First-principles data

When intermetallic MgTaCo₂ (space group Fm3̄m, no. 225) is calculated with N12, the electronic DOS in a window of about ±0.2 eV centered on the Fermi energy is 0.658 states/eV per atom, the average band velocity magnitude at EF is 3.048 10⁵ m/s, the degree of spin polarisation around EF is 39.04 % and the maximum atom-resolved spin moment is 0.489 Bohr magnetons. When Mg₂V₂O₇ (magnesium pyrovanadate) (space group C2/m, no. 12) is calculated with SevenNet-0 (machine-learned potential), the compression modulus is 96 GPa.